Computed values

[r²SCAN+rVV10] C8H32N4O16P4 (space group P-1): B/G = 2.30, speed of sound (longitudinal) = 4.02 km s⁻¹, transverse elastic wave velocity v_t = 2.11 km s⁻¹, average elastic wave velocity v_m = 2.36 km s⁻¹, Debye characteristic temperature = 344 K, minimum lattice thermal conductivity = 1.1 W m⁻¹ K⁻¹
[DFT (r2SCAN)] Sr2AgZn7 (space group P-4m2) (remark: metallic, and in good metals electrons carry most of the heat): B/G = 3.50, speed of sound (longitudinal) = 3.58 km s⁻¹, transverse elastic wave velocity v_t = 1.63 km s⁻¹, average elastic wave velocity v_m = 1.84 km s⁻¹, Debye characteristic temperature = 200 K, minimum lattice thermal conductivity = 0.51 W m⁻¹ K⁻¹
[DFT (r2SCAN)] orthorhombic Co2Si (remark: metallic, and in good metals electrons carry most of the heat): B/G = 2.01, speed of sound (longitudinal) = 7.14 km s⁻¹, transverse elastic wave velocity v_t = 3.90 km s⁻¹, average elastic wave velocity v_m = 4.35 km s⁻¹, Debye characteristic temperature = 593 K, minimum lattice thermal conductivity = 1.7 W m⁻¹ K⁻¹
[DFT (r2SCAN)] Hf6MoAl (space group No. 139) (remark: metallic, and in good metals electrons carry most of the heat): B/G = 2.08, speed of sound (longitudinal) = 4.05 km s⁻¹, transverse elastic wave velocity v_t = 2.19 km s⁻¹, average elastic wave velocity v_m = 2.45 km s⁻¹, Debye characteristic temperature = 267 K, minimum lattice thermal conductivity = 0.63 W m⁻¹ K⁻¹
[DFT (r2SCAN)] ErFe2Si2 (space group No. 139) (remark: metallic, and in good metals electrons carry most of the heat): B/G = 1.87, speed of sound (longitudinal) = 5.62 km s⁻¹, transverse elastic wave velocity v_t = 3.14 km s⁻¹, average elastic wave velocity v_m = 3.50 km s⁻¹, Debye characteristic temperature = 420 K, minimum lattice thermal conductivity = 1.1 W m⁻¹ K⁻¹
[DFT (r2SCAN)] SmCuSn (space group P63/mmc) (remark: metallic, and in good metals electrons carry most of the heat): B/G = 1.60, speed of sound (longitudinal) = 4.21 km s⁻¹, transverse elastic wave velocity v_t = 2.46 km s⁻¹, average elastic wave velocity v_m = 2.73 km s⁻¹, Debye characteristic temperature = 286 K, minimum lattice thermal conductivity = 0.63 W m⁻¹ K⁻¹
[DFT (r2SCAN)] Cs2MgH4 (space group I4/mmm): B/G = 1.42, speed of sound (longitudinal) = 3.05 km s⁻¹, transverse elastic wave velocity v_t = 1.84 km s⁻¹, average elastic wave velocity v_m = 2.03 km s⁻¹, Debye characteristic temperature = 225 K, minimum lattice thermal conductivity = 0.52 W m⁻¹ K⁻¹
[r²SCAN+rVV10] Ba5LaS6 (space group No. 12) (remark: metallic, and in good metals electrons carry most of the heat): B/G = 1.78, speed of sound (longitudinal) = 4.47 km s⁻¹, transverse elastic wave velocity v_t = 2.54 km s⁻¹, average elastic wave velocity v_m = 2.82 km s⁻¹, Debye characteristic temperature = 267 K, minimum lattice thermal conductivity = 0.54 W m⁻¹ K⁻¹
[r²SCAN+rVV10] GaTeCl (space group No. 58): B/G = 1.45, speed of sound (longitudinal) = 3.09 km s⁻¹, transverse elastic wave velocity v_t = 1.85 km s⁻¹, average elastic wave velocity v_m = 2.05 km s⁻¹, Debye characteristic temperature = 199 K, minimum lattice thermal conductivity = 0.40 W m⁻¹ K⁻¹
[DFT (r2SCAN)] Mg2ZrZn3 (space group No. 123) (remark: metallic, and in good metals electrons carry most of the heat): B/G = 1.61, speed of sound (longitudinal) = 4.99 km s⁻¹, transverse elastic wave velocity v_t = 2.91 km s⁻¹, average elastic wave velocity v_m = 3.23 km s⁻¹, Debye characteristic temperature = 370 K, minimum lattice thermal conductivity = 0.89 W m⁻¹ K⁻¹
[DFT (r2SCAN)] VWRuPt (space group No. 47) (remark: metallic, and in good metals electrons carry most of the heat): B/G = 2.02, speed of sound (longitudinal) = 5.67 km s⁻¹, transverse elastic wave velocity v_t = 3.10 km s⁻¹, average elastic wave velocity v_m = 3.45 km s⁻¹, Debye characteristic temperature = 423 K, minimum lattice thermal conductivity = 1.1 W m⁻¹ K⁻¹
[DFT (r2SCAN)] ScHfInAl (space group No. 99) (remark: metallic, and in good metals electrons carry most of the heat): B/G = 1.79, speed of sound (longitudinal) = 4.63 km s⁻¹, transverse elastic wave velocity v_t = 2.62 km s⁻¹, average elastic wave velocity v_m = 2.91 km s⁻¹, Debye characteristic temperature = 318 K, minimum lattice thermal conductivity = 0.74 W m⁻¹ K⁻¹
[DFT (r2SCAN)] BaPtZn3 (space group No. 221) (remark: metallic, and in good metals electrons carry most of the heat): B/G = 2.46, speed of sound (longitudinal) = 3.83 km s⁻¹, transverse elastic wave velocity v_t = 1.97 km s⁻¹, average elastic wave velocity v_m = 2.20 km s⁻¹, Debye characteristic temperature = 229 K, minimum lattice thermal conductivity = 0.53 W m⁻¹ K⁻¹
[DFT (r2SCAN)] HfZr2Ni4Bi4 (space group No. 121): B/G = 1.80, speed of sound (longitudinal) = 4.25 km s⁻¹, transverse elastic wave velocity v_t = 2.40 km s⁻¹, average elastic wave velocity v_m = 2.67 km s⁻¹, Debye characteristic temperature = 287 K, minimum lattice thermal conductivity = 0.66 W m⁻¹ K⁻¹
[DFT (r2SCAN)] La2IrGe2 (space group No. 12) (remark: metallic, and in good metals electrons carry most of the heat): B/G = 2.56, speed of sound (longitudinal) = 3.78 km s⁻¹, transverse elastic wave velocity v_t = 1.92 km s⁻¹, average elastic wave velocity v_m = 2.15 km s⁻¹, Debye characteristic temperature = 222 K, minimum lattice thermal conductivity = 0.51 W m⁻¹ K⁻¹
[DFT (r2SCAN)] La3ZnSi3 (space group No. 44) (remark: metallic, and in good metals electrons carry most of the heat): B/G = 1.49, speed of sound (longitudinal) = 5.01 km s⁻¹, transverse elastic wave velocity v_t = 2.98 km s⁻¹, average elastic wave velocity v_m = 3.30 km s⁻¹, Debye characteristic temperature = 338 K, minimum lattice thermal conductivity = 0.72 W m⁻¹ K⁻¹
[r²SCAN+U] Sr2Fe2O5 (space group Pbcm): B/G = 2.24, speed of sound (longitudinal) = 6.40 km s⁻¹, transverse elastic wave velocity v_t = 3.39 km s⁻¹, average elastic wave velocity v_m = 3.79 km s⁻¹, Debye characteristic temperature = 472 K, minimum lattice thermal conductivity = 1.3 W m⁻¹ K⁻¹
[DFT (r2SCAN)] Sr2PdZn3Ga4 (space group P-4m2) (remark: metallic, and in good metals electrons carry most of the heat): B/G = 2.24, speed of sound (longitudinal) = 4.02 km s⁻¹, transverse elastic wave velocity v_t = 2.13 km s⁻¹, average elastic wave velocity v_m = 2.38 km s⁻¹, Debye characteristic temperature = 260 K, minimum lattice thermal conductivity = 0.62 W m⁻¹ K⁻¹
[r²SCAN+rVV10] BSeF (space group No. 160): B/G = 1.35, speed of sound (longitudinal) = 4.35 km s⁻¹, transverse elastic wave velocity v_t = 2.66 km s⁻¹, average elastic wave velocity v_m = 2.93 km s⁻¹, Debye characteristic temperature = 348 K, minimum lattice thermal conductivity = 0.85 W m⁻¹ K⁻¹
[r²SCAN+U] LiNiCoF6 (space group No. 102): B/G = 2.14, speed of sound (longitudinal) = 5.97 km s⁻¹, transverse elastic wave velocity v_t = 3.20 km s⁻¹, average elastic wave velocity v_m = 3.58 km s⁻¹, Debye characteristic temperature = 484 K, minimum lattice thermal conductivity = 1.4 W m⁻¹ K⁻¹
[DFT (r2SCAN)] SrNiIrAl5 (space group No. 44) (remark: metallic, and in good metals electrons carry most of the heat): B/G = 1.58, speed of sound (longitudinal) = 5.23 km s⁻¹, transverse elastic wave velocity v_t = 3.07 km s⁻¹, average elastic wave velocity v_m = 3.40 km s⁻¹, Debye characteristic temperature = 385 K, minimum lattice thermal conductivity = 0.91 W m⁻¹ K⁻¹
[DFT (r2SCAN)] HfZnGa (space group No. 187) (remark: metallic, and in good metals electrons carry most of the heat): B/G = 1.49, speed of sound (longitudinal) = 4.81 km s⁻¹, transverse elastic wave velocity v_t = 2.86 km s⁻¹, average elastic wave velocity v_m = 3.17 km s⁻¹, Debye characteristic temperature = 370 K, minimum lattice thermal conductivity = 0.90 W m⁻¹ K⁻¹
[DFT (r2SCAN)] Sr8Co3N8 (space group No. 12): B/G = 1.79, speed of sound (longitudinal) = 4.82 km s⁻¹, transverse elastic wave velocity v_t = 2.73 km s⁻¹, average elastic wave velocity v_m = 3.03 km s⁻¹, Debye characteristic temperature = 340 K, minimum lattice thermal conductivity = 0.81 W m⁻¹ K⁻¹
[DFT (r2SCAN)] WFePt2 (space group No. 123) (remark: metallic, and in good metals electrons carry most of the heat): B/G = 1.93, speed of sound (longitudinal) = 4.88 km s⁻¹, transverse elastic wave velocity v_t = 2.70 km s⁻¹, average elastic wave velocity v_m = 3.01 km s⁻¹, Debye characteristic temperature = 366 K, minimum lattice thermal conductivity = 0.96 W m⁻¹ K⁻¹